bare cobalt(0001), reaction Mo(MeCp)(CO)2(NO) → Mo(MeCp)(CO)(NO)* + CO* (Mo(MeCp)(CO)2(NO) = dicarbonyl(methylcyclopentadienyl)(nitrosyl)molybdenum), 0.84 nm² cell | r2SCAN+rVV10 | Bader charge on the reacting Co atom in the transition state 0.11 e | Bader charge on the reacting Mo atom in the transition state 1.35 e | Bader charge on the reacting C atom in the transition state 0.58 e
model of the native oxide film on cobalt, wurtzite CoO(0001) with bridging OH at a surface density of 5.7 nm⁻², reaction Hf(OiPr)4 → Hf(OiPr)3* + OiPr* (Hf(OiPr)4 = tetraisopropoxohafnium), 1.40 nm² cell | r2SCAN+rVV10 (remark: the saddle may be that of another motion) | Bader charge on the reacting Co atom in the transition state 1.28 e | Bader charge on the reacting Hf atom in the transition state 2.67 e